Calculated properties

Task: estimate the PBEsol on HSE06 geometries result for a nickel interstitial in α-gallium nitride (charge +2, spin 1, about C3v symmetry, nucleus: Ga with 4 N at 1.93 to 2.01 Å, 3.93 Å from the atom with the most spin, mean of 3 alike).
Answer: e²qQ/h for ⁶⁹Ga 16.1 MHz and Voronoi spin population of the atom 0.008 electrons

Task: estimate the r²SCAN on HSE06 geometries result for a selenium dopant on an oxygen site in IGZO (InGaZnO4) in P2/m (Ga and Zn ordered in rows, charge +3, spin 1/2, on the O site with 1 Ga and 3 In at a mean 2.15 Å, about C1 symmetry, nucleus: Ga with 4 O at 1.81 to 1.93 Å and 1 Se at 2.63 Å, 2.63 Å from the atom with the most spin) (remark: this charge is never the stable one; the sign means little, as η is near 1).
Answer: e²qQ/h for ⁶⁹Ga 29.8 MHz

Q: What does DD-PBE0 on HSE06 geometries give for a phosphorus dopant on an oxygen site in β-gallium oxide (charge 0, spin 1/2, on the O site with 3 Ga at a mean 1.91 Å, about Cs symmetry, nucleus: Ga with 5 O at 1.95 to 2.18 Å and 1 P at 2.27 Å, 2.27 Å from the atom with the most spin, mean of 2 alike) (remark: this charge is never the stable one)?
A: The e²qQ/h for ⁶⁹Ga is -31.4 MHz and the Voronoi spin population of the atom is 0.017 electrons.